First-principles data

| Compound | Symmetry | System | Method | ΔE_ads of COOH at the RPA level [eV] |
|---|---|---|---|---|
| BiPd2Te2(0001) slab | No. 194 | sites: 1 | RPA, on RPBE's structures | 0.85 |